(110) NaLi<sub>2</sub>Sb surface (space group Fm-3m), 16.7 Å thick by HSE06 → ionization potential 4.00 eV
Cu<sub>2</sub>SnCl<sub>6</sub> (space group R-3), 2D sheet, 1-layer-thick film by rVV10 → ionization potential 6.18 eV